Calculated properties

DFT-r2SCAN predicts that Co5RhGa6 (space group Cmmm) has a n(Co 3d) per atom summed over filled states of 8.0, an occupied Co 3d band centre relative to E_F of -1.80 eV, a n(Rh 4d) per atom summed over filled states of 8.4, an occupied Rh 4d band centre relative to E_F of -3.13 eV, a n(Ga 4s) per atom summed over filled states of 1.0 and an occupied Ga 4s band centre relative to E_F of -7.84 eV. DFT-r2SCAN predicts that Y₂Pt₃ZnAl₄ (space group P-4m2) has a n(Al 3p) per atom summed over filled states of 2.4 and an occupied Al 3p band centre relative to E_F of -3.30 eV. DFT-r2SCAN predicts that Ba₃Zn₂Sn₇ (space group Cmmm) has a n(Ba 5p) per atom summed over filled states of 6.0, an occupied Ba 5p band centre relative to E_F of -13.85 eV, a n(Zn 3d) per atom summed over filled states of 10, an occupied Zn 3d band centre relative to E_F of -7.75 eV, a n(Sn 5s) per atom summed over filled states of 1.7 and an occupied Sn 5s band centre relative to E_F of -7.12 eV. DFT-r2SCAN predicts that RbKLiAlF₆ (space group R-3m) has a n(F 2p) per atom summed over filled states of 5.8 and a barycentre of the filled part of the F 2p band referenced to the valence band edge E_v of -1.39 eV. DFT-r2SCAN predicts that TlZnRuF₆ (space group Imma) has a n(Tl 6s) per atom summed over filled states of 1.9, a barycentre of the filled part of the Tl 6s band referenced to the valence band edge E_v of -4.86 eV, a n(Tl 6p) per atom summed over filled states of 0.3, a barycentre of the filled part of the Tl 6p band referenced to the valence band edge E_v of -5.42 eV, a n(Zn 3d) per atom summed over filled states of 9.9 and a barycentre of the filled part of the Zn 3d band referenced to the valence band edge E_v of -5.47 eV. DFT-r2SCAN gives RbBa₃BiO₆ (space group R-3c) a n(Rb 4p) per atom summed over filled states of 5.9, a barycentre of the filled part of the Rb 4p band referenced to the valence band edge E_v of -9.32 eV, a n(Ba 5p) per atom summed over filled states of 5.9, a barycentre of the filled part of the Ba 5p band referenced to the valence band edge E_v of -10.69 eV, a n(Bi 6s) per atom summed over filled states of 1.0 and a barycentre of the filled part of the Bi 6s band referenced to the valence band edge E_v of -8.01 eV. r2SCAN+rVV10 gives RuC₄O₄F₆ (space group P-1) a n(F 2p) per atom summed over filled states of 5.0 and a barycentre of the filled part of the F 2p band referenced to the valence band edge E_v of -7.23 eV. r2SCAN+rVV10 gives C₁₂H₁₀CuN₄O₁₁ (space group P-1) a n(N 2p) per atom summed over filled states of 2.6, a barycentre of the filled part of the N 2p band referenced to the valence band edge E_v of -6.28 eV, a n(H 1s) per atom summed over filled states of 0.5 and a barycentre of the filled part of the H 1s band referenced to the valence band edge E_v of -6.59 eV. DFT-r2SCAN predicts that TiSiS (space group P4/nmm) has a n(Ti 3d) per atom summed over filled states of 2.9, an occupied Ti 3d band centre relative to E_F of -2.92 eV, a n(Si 3p) per atom summed over filled states of 2.9, a n(S 3p) per atom summed over filled states of 4.6 and an occupied S 3p band centre relative to E_F of -4.44 eV. r2SCAN+rVV10 gives C18H24Br4I2S8 (space group C2/m) a n(C 2p) per atom summed over filled states of 3.2, a n(H 1s) per atom summed over filled states of 0.7, a barycentre of the filled part of the H 1s band referenced to the valence band edge E_v of -5.26 eV, a n(S 3p) per atom summed over filled states of 3.8, a n(I 5p) per atom summed over filled states of 4.9 and a barycentre of the filled part of the I 5p band referenced to the valence band edge E_v of -2.10 eV. r2SCAN+rVV10 gives Cs₂Sc₂NpTe₆ (space group C2/m) a n(Cs 5p) per atom summed over filled states of 6.0, a barycentre of the filled part of the Cs 5p band referenced to the valence band edge E_v of -8.67 eV, a n(Sc 3d) per atom summed over filled states of 1.6, a n(Np 6d) per atom summed over filled states of 2.4, a n(Np 5f) per atom summed over filled states of 4.0 and a barycentre of the filled part of the Np 5f band referenced to the valence band edge E_v of -0.80 eV. DFT-r2SCAN gives Rb₂NaRh₃F₁₂ (space group R-3m) a n(Rb 4p) per atom summed over filled states of 6.0, a barycentre of the filled part of the Rb 4p band referenced to the valence band edge E_v of -9.52 eV, a n(Rh 4d) per atom summed over filled states of 7.0, a barycentre of the filled part of the Rh 4d band referenced to the valence band edge E_v of -2.13 eV, a n(F 2p) per atom summed over filled states of 5.6 and a barycentre of the filled part of the F 2p band referenced to the valence band edge E_v of -4.39 eV. r2SCAN+rVV10 predicts that La₄PtAsS₂ (space group P2/m) has a n(La 5d) per atom summed over filled states of 2.0, an occupied La 5d band centre relative to E_F of -2.85 eV, a n(La 4f) per atom summed over filled states of 0.2, an occupied La 4f band centre relative to E_F of -2.62 eV, a n(Pt 5d) per atom summed over filled states of 8.9 and an occupied Pt 5d band centre relative to E_F of -3.52 eV. DFT-r2SCAN gives Mn₃Pt₄Zn (space group Pmmm) a n(Mn 3d) per atom summed over filled states of 5.5, an occupied Mn 3d band centre relative to E_F of -3.53 eV, a n(Pt 5d) per atom summed over filled states of 9.2, an occupied Pt 5d band centre relative to E_F of -3.74 eV, a n(Zn 3d) per atom summed over filled states of 10 and an occupied Zn 3d band centre relative to E_F of -7.54 eV. r2SCAN+U predicts that CeAmZr2O7 (space group Imma) has a n(Ce 5d) per atom summed over filled states of 1.1, a barycentre of the filled part of the Ce 5d band referenced to the valence band edge E_v of -5.03 eV, a n(Ce 4f) per atom summed over filled states of 1.2, a barycentre of the filled part of the Ce 4f band referenced to the valence band edge E_v of -0.48 eV, a n(Am 6d) per atom summed over filled states of 1.1 and a barycentre of the filled part of the Am 6d band referenced to the valence band edge E_v of -5.07 eV. DFT-r2SCAN predicts that Na₂HgS₂ (space group Pbca) has a n(Hg 5d) per atom summed over filled states of 9.9, a barycentre of the filled part of the Hg 5d band referenced to the valence band edge E_v of -6.34 eV, a n(S 3p) per atom summed over filled states of 5.2 and a barycentre of the filled part of the S 3p band referenced to the valence band edge E_v of -1.23 eV. DFT-r2SCAN gives Eu₃OsO₇ (space group Cmcm) a n(O 2p) per atom summed over filled states of 4.8 and an occupied O 2p band centre relative to E_F of -3.43 eV. r2SCAN+rVV10 gives La₆AsTe₅ (space group C2/m) a n(La 5d) per atom summed over filled states of 2.2, a n(La 4f) per atom summed over filled states of 0.2, an occupied La 4f band centre relative to E_F of -2.12 eV, a n(As 4s) per atom summed over filled states of 1.5, an occupied As 4s band centre relative to E_F of -10.76 eV and a n(As 4p) per atom summed over filled states of 3.7. r2SCAN+rVV10 predicts that CsKNa2Se2 (space group P4mm) has a n(Cs 5p) per atom summed over filled states of 5.9, a barycentre of the filled part of the Cs 5p band referenced to the valence band edge E_v of -8.02 eV, a n(K 3p) per atom summed over filled states of 6.0, a barycentre of the filled part of the K 3p band referenced to the valence band edge E_v of -13.96 eV, a n(Se 4p) per atom summed over filled states of 5.4 and a barycentre of the filled part of the Se 4p band referenced to the valence band edge E_v of -0.65 eV. DFT-r2SCAN predicts that La₂CoPd₃As₄ (space group P-4m2) has a n(La 5d) per atom summed over filled states of 2.1, an occupied La 5d band centre relative to E_F of -2.83 eV, a n(La 4f) per atom summed over filled states of 0.2, an occupied La 4f band centre relative to E_F of -1.89 eV, a n(Co 3d) per atom summed over filled states of 7.7 and an occupied Co 3d band centre relative to E_F of -2.30 eV. DFT-r2SCAN predicts that Sc₅MgIn₆ (space group Immm) has a n(Sc 3d) per atom summed over filled states of 1.9, an occupied Sc 3d band centre relative to E_F of -1.46 eV, a n(In 5s) per atom summed over filled states of 1.2, an occupied In 5s band centre relative to E_F of -5.89 eV, a n(In 5p) per atom summed over filled states of 2.5 and an occupied In 5p band centre relative to E_F of -2.64 eV. r2SCAN+rVV10 predicts that Cd(NO3)(OH)·H2O (space group Pbca) has a n(O 2p) per atom summed over filled states of 4.8 and a barycentre of the filled part of the O 2p band referenced to the valence band edge E_v of -3.20 eV. r2SCAN+U gives Ti₁₁O₁₄ (space group P-1) a n(Ti 3d) per atom summed over filled states of 2.4, a barycentre of the filled part of the Ti 3d band referenced to the valence band edge E_v of -3.20 eV, a n(O 2p) per atom summed over filled states of 5.0 and a barycentre of the filled part of the O 2p band referenced to the valence band edge E_v of -6.02 eV. DFT-r2SCAN gives Rb3TlIn2O6 (space group C2/m) a n(Rb 4p) per atom summed over filled states of 5.9, a barycentre of the filled part of the Rb 4p band referenced to the valence band edge E_v of -9.99 eV, a n(Tl 6s) per atom summed over filled states of 0.8, a barycentre of the filled part of the Tl 6s band referenced to the valence band edge E_v of -4.76 eV, a n(Tl 6p) per atom summed over filled states of 0.8 and a barycentre of the filled part of the Tl 6p band referenced to the valence band edge E_v of -2.18 eV.